DFT results

We ran HISS on C on Al's site in α-Al2O3 (R-3c) (net spin 2 μB at charge +3 and 1 μB at charge +2) (remark: such barriers missed their lab check, and real ones can be far lower) and found that its classical h⁺ capture barrier (CCD curve crossing, q_initial = +2) is 0.11 eV and its nonradiative hole capture barrier in the Marcus approximation, charge state +2 before capture is 0.11 eV. We ran HSE06 on r²SCAN geometries on an O atom (bonded to 1 In and 2 Ga; to 2 In and 2 Ga without the defect; 3.31 Å from the defect) at an O vacancy holding two H (charge +2; as one H on metal and a hydroxyl; the missing O was bonded to 2 In, 1 Ga and 1 Zn; nearest metals Zn at 1.8 Å, Ga at 1.9 Å, In at 2.8 Å, In at 2.8 Å and In at 3.2 Å) in amorphous multicomponent oxide with In, Ga and Zn cations in a mole ratio of 3:2:1 (remark: such values missed their lab check; a learned potential made the glass) and found that its NQCC C_Q for ¹⁷O is 4.06 MHz. We ran DFT (PBEsol) on migration of Zr along a Σ3 [1-10](111) symmetric tilt grain boundary in fcc-Cu (remark: the same calculation in r2SCAN missed its lab check) and found that its segregation energy relative to the most stable site in bulk Cu (negative = favourable) is 0.04 eV. When the band of the Mo-Cl stretch of Cl bonded to Mo (one mode per cell) at the reacting site after the step O-MoCl3(OH)* + H2O → O-MoCl2(OH)2* + HCl (earlier: MoCl5 binds at O-H and loses Cl as HCl, then H2O replaces the grafted group's Cl with OH, releasing HCl) on low-cristobalite SiO2(101) (single-silanol coverage: 4.9 nm⁻²) (lateral cell size 1.6 nm²) is calculated with r²SCAN+rVV10 (remark: such values missed their lab check in r2SCAN+rVV10; the product may have lower forms), the band position (harmonic approximation) is 408 cm^-1 and the harmonic frequency of the deuterated isotopologue (D replacing H) is 412 cm^-1. When a ZrSSe (Se-Zr-S from the bottom) on PtSe2 bilayer sliding from AbC AbC to AbC BcA stacking (stacking sequence read from the bottom up, capital letters denote anions, lattice-matched by strain) is calculated with rev-vdW-DF2 (remark: not checked against measurements; sensitive to the choice of valence shells), the interlayer binding energy for AbC AbC stacking is 21.46 meV/Å², the barrier to interlayer sliding from the AbC AbC stacking order is 41.27 meV per unit cell, the energy barrier per unit area for interlayer sliding away from AbC AbC stacking is 3.457 meV/Å², the barrier for layer sliding away from the AbC BcA registry is 5.80 meV per unit cell and the maximum restoring shear stress for interlayer sliding away from AbC AbC stacking is 699 MPa. We ran r²SCAN+rVV10//rev-vdW-DF2 on *CH3CH2I → *CH3CHI + *H over Pt(111) (remark: not checked against measurements) and found that its reaction energy E_rxn, non-interacting separate adsorbates is -0.44 eV. When a Zn atom (neighbours O at 1.90, 1.90, 1.98 and 2.28 Å; nearest metal Ga at 2.92 Å; 2.72 Å from the defect) at interstitial H (charge +1; as a hydroxyl; nearest metals Ga at 2.4 Å, Zn at 2.5 Å, Zn at 2.5 Å, Zn at 2.7 Å and Zn at 2.7 Å) in amorphous oxide of Ga and Zn in the atomic ratio 1:2 is calculated with r²SCAN ΔSCF (remark: not checked against measurements; a learned potential made the glass; includes a lasting rearrangement of the glass; without the cell's charged background, about 0.2 eV higher per unit of positive charge), the E_B(Zn 2p) − ⟨E_B(Zn 2p, defect-free film)⟩ is -0.17 eV. When a substitutional Al impurity at the In site next to a substitutional W impurity at the In site (Al_{In}–W_{In}) in bixbyite indium oxide (lowest-energy configuration for each charge state) is calculated with r2SCAN meta-GGA (remark: not checked against measurements), the relaxation volume at charge +3, Fermi level at the top of the valence band is -10.0 Å³, the ΔV_rel (q = +3, E_F = E_C) is 6.2 Å³, the lower bound over defect orientations of the formation energy change per unit tensile biaxial strain in the (001) plane, charge +3, Fermi level at VBM is 89 meV/%, the maximum dE_f/dε over defect orientations for biaxial tensile strain in the (001) plane, q = +3, E_F at the VBM is 113 meV/%, the lowest slope of formation energy vs. tensile strain among defect orientations, uniaxial stress along [110], charge +3, Fermi level at the valence band maximum is 25 meV/% and the formation energy change per unit tensile strain under [110] uniaxial stress, highest value over orientations, q = +3, E_F at the valence band maximum is 42 meV/%.